DFT results

## (001) BaTeSe2 surface (space group C2/c), 7.2 Å film
hybrid DFT (HSE06) results
remark: doubtful: it includes the strain energy of another functional's geometry
surface formation energy: 0.1 J/m2

## Al2AsBi (space group I-42d), (110) surface, 6.4 Å film
PET-OMAD-S (machine-learned potential) results
surface formation energy: 0.6 J/m2

## (0001) Sc4Ir2Rh surface (space group R-3m), 14.6 Å film
hybrid DFT (HSE06) results
remark: doubtful: it includes the strain energy of another functional's geometry
surface formation energy: 1.1 J/m2

## (10-11) Cu6Zn surface (space group R-3), 8.5 Å film
DFT (LDA) results
remark: doubtful: it includes the strain energy of another functional's geometry
surface formation energy: 2.1 J/m2

## (11-20) Ca2AsI surface (space group R-3m), 8.7 Å film
DFT (PBEsol) results
surface formation energy: 0.7 J/m2

## MgNiIn (space group Pnma), (010) surface, 4.3 Å film
DFT (r2SCAN) results
surface formation energy: 0.9 J/m2

## (110) Fe5CoNi4 surface (space group P4/mmm), 3.5 Å film
r2SCAN+rVV10 results
remark: doubtful: it includes the strain energy of another functional's geometry
surface formation energy: 2.8 J/m2

## Ti2CoGa (space group P4/mmm), (110) surface, 9.8 Å film
r2SCAN+rVV10 results
surface formation energy: 2.0 J/m2